Computed values

strontium calcium chromium oxide (Sr23Ca8CrO32) [P4/mmm]
functional: r2SCAN0
density: 4.70 g/cm³
energy above competing phases: 62 meV/atom

Co5Si2B [I4/mcm], (001) surface
functional: the study of adsorption in HSE06+D4 (starting from r2SCAN's structures)
adsorption energy of H by HSE06+D4: -0.46 eV
adsorption energy of CO by HSE06+D4: -1.67 eV
adsorption energy of H less that of CO by HSE06+D4: 1.21 eV